Calculated properties

At the r2SCAN+rVV10 level, the etch step (*O)3SiBr + H2O(g) → (*O)3Si(OH) + HBr(g) (H2O replacing Br) on α-cristobalite SiO2(101) with 4.9 single silanols per nm² (1.63 nm² cell) (remark: this method missed its lab check on barriers; a higher saddle may lie on the way) shows an energy barrier from the adsorbed reactants to the transition state of 0.96 eV, a transition state energy E$_{TS}$ referenced to the free reactants of 0.32 eV and a reverse barrier from the adsorbed products of 1.00 eV.
At the ωB97M-V//r2SCAN+rVV10 with a CCSD(T) cluster correction level, the reaction BH3(g) + H* → BH2* + H2(g) (exchange with a surface group; the two bonds swap partners) at a surface Si atom on H-terminated Si(001)-(2×1) under −1.5% biaxial strain (2.29 nm² cell) (remark: not checked against measurements; a higher saddle may lie on the way; no saddle was found) shows an activation barrier from the adsorbed state of 0.72 eV.